DFT results

formula; space group; system; method; remark; energy relative to the ferromagnetically initialized state [meV per Fe atom]
FeGa2S4; P-3m1; AFM, alternating (10-10) planes; r²SCAN+rVV10; doubtful: the cells may differ in a second way, such as a distortion that only some of them made, so their differences needn't come from the stated change; 3.65
L12 FePd3; -; non-spin-polarized; DFT (LDA); doubtful: it includes the strain energy of another functional's geometry; 884.0